At the CHGNet 0.3.0 (machine-learned potential) level, ordered GaAs₀.₈Sb₀.₂ (Imm2) (biaxially strained by +1.5% in the (010) plane) shows an energy relative to the unstrained cell of 1.162 meV/atom and a mean in-plane stress, positive in tension of 0.562 GPa.
According to PBE+U, Hg₂CrO₃ (C2/c) has a largest spin moment on one atom of 2.900 μB.
At the PET-MAD-S 1.6+D3(BJ) (machine-learned potential) level, SnSi (F-43m) (remark: without LO-TO splitting) shows a top optical phonon of 343 cm⁻¹.
At the r²SCAN level, ε-TaN (P-62m) shows a lattice constant a of 5.210 Å, a lattice constant c of 2.913 Å, a density of 14.18 g/cm³, a mean distance to the nearest neighbour of 2.085 Å, a shortest distance from Ta to its first shell of neighbours of 2.043 Å and a longest distance from Ta to its first shell of neighbours of 2.168 Å. In experiments on TaN (P-62m), a = 5.191, c = 2.906 Å (ε, hexagonal) and the density is 14.36 g/cm³ (hexagonal, theoretical (X-ray) density).
At the SevenNet-l3i5 (machine-learned potential) level, CuReO4 (Fd-3m) shows a volume of 14.0 Å³ per atom.
According to revPBE, PbSiGe2 (R3m) has a density of states within about 0.2 eV of the Fermi level of 0.161 states/eV per atom and a mean Fermi velocity of 6.081 10⁵ m/s.
According to WC, Pt2Ni3Cu5 (C2/m) (+3% uniaxial strain along [100]) has a theoretical band gap of 0.00 eV.
At the GGA-PBE level, Mg3ZnO4 (R-3m) (-2% biaxial strain in the (0001) plane) shows a volume of 9.4 Å³ per atom.
At the MS2 level, a sheet of PbSnO2 (+2% uniaxial strain in its plane, at right angles to a shortest lattice vector, other dimensions held) shows an electron affinity of 2.30 eV.
At the GGA-PBEsol level, YAlN₂ (R-3m) (at a pressure of 12 GPa) shows a volume of 10.7 Å³ per atom.
At the LDA level, Nb3C2 (P63/mmc) shows a density of states within about 0.2 eV of the Fermi level of 0.695 states/eV per atom.
At the LDA level, LaYAl₂O₆ (R32) (biaxially strained by -1.5% in the (0001) plane) shows a mean electron mass of 1.18 electron masses.